First-principles data

compound & space group & system & functional & result & experiment \\
\hline
Ta$_{2}$WNb & F-43m, #216 & - & TPSS & density of electronic states g(E) within roughly 0.2 eV on either side of the Fermi level 1.046 states/eV per atom; Fermi velocity averaged over the Fermi surface 6.173 10⁵ m/s & - \\
Y3CuIn2Al3 & P-62m & - & HSE06 hybrid DFT & density of electronic states g(E) within roughly 0.2 eV on either side of the Fermi level 0.374 states/eV per atom & - \\
hexagonal iron monogermanide & P6/mmm, #191 & (10-10)-plane biaxial strain: +3%, cell clamped out of plane & LAK & density of electronic states g(E) within roughly 0.2 eV on either side of the Fermi level 0.460 states/eV per atom; spin polarization near E$_{F}$ -12.37 %; highest spin magnetic moment among all atomic sites 2.722 Bohr magnetons & unstrained FeGe (hexagonal, P6/mmm): ordered moment 1.7 μB (for Fe, neutron diffraction) \\
L12 AgCu$_{3}$ & - & in the PdCu$_{3}$ lattice & LAK & density of electronic states g(E) within roughly 0.2 eV on either side of the Fermi level 0.328 states/eV per atom & - \\
Y$_{2}$CrN & R-3m, #166 & -1.5% biaxial strain parallel to (0001) & MS-B86bl & density of electronic states g(E) within roughly 0.2 eV on either side of the Fermi level 0.619 states/eV per atom; Fermi velocity averaged over the Fermi surface 2.783 10⁵ m/s; spin polarization near E$_{F}$ 7.53 %; highest spin magnetic moment among all atomic sites 3.889 Bohr magnetons; E(ε) − E(0) 5.180 meV/atom; mean in-plane stress σ$_{∥}$ (positive = tensile) -2.721 GPa & - \\
W6B3C & Amm2 & - & HSE12 & density of electronic states g(E) within roughly 0.2 eV on either side of the Fermi level 0.367 states/eV per atom & - \\
V4C3 & Cmmm & - & r2SCAN meta-GGA & density of electronic states g(E) within roughly 0.2 eV on either side of the Fermi level 0.576 states/eV per atom & - \\
Rh2AgCu3 & P4/mmm & - & DFT (PBEsol) & density of electronic states g(E) within roughly 0.2 eV on either side of the Fermi level 1.172 states/eV per atom; spin polarization near E$_{F}$ -13.88 %; Voigt–Reuss–Hill shear modulus 55.10 GPa; Young's modulus (Voigt–Reuss–Hill average) 150.4 GPa; C$_{11}$ 260.8 GPa; C$_{12}$ 132.8 GPa & - \\
La$_{2}$Ni$_{4}$ZnGe$_{3}$ & P-4m2, #115 & in the La$_{2}$Rh$_{4}$ZnGe$_{3}$ lattice & DFT (PBEsol) & density of electronic states g(E) within roughly 0.2 eV on either side of the Fermi level 0.738 states/eV per atom & - \\
MgLu$_{3}$O & Pm-3m, #221 & - & DFT (PBEsol) & density of electronic states g(E) within roughly 0.2 eV on either side of the Fermi level 0.525 states/eV per atom; Voigt–Reuss–Hill shear modulus 55.41 GPa; Young's modulus (Voigt–Reuss–Hill average) 135.2 GPa; C$_{11}$ 146.6 GPa; C$_{12}$ 47.56 GPa; C$_{44}$ 59.73 GPa & - \\
MgSc3Mn2 & P4/mmm & on the lattice of MgSc3Ru2 & DFT (PBEsol) & density of electronic states g(E) within roughly 0.2 eV on either side of the Fermi level 1.234 states/eV per atom; spin polarization near E$_{F}$ -60.63 %; highest spin magnetic moment among all atomic sites 1.941 Bohr magnetons & - \\
TiFeIrZn & F-43m, #216 & - & DFT (PBEsol) & density of electronic states g(E) within roughly 0.2 eV on either side of the Fermi level 0.902 states/eV per atom; Fermi velocity averaged over the Fermi surface 2.135 10⁵ m/s; spin polarization near E$_{F}$ -74.46 %; highest spin magnetic moment among all atomic sites 1.026 Bohr magnetons & - \\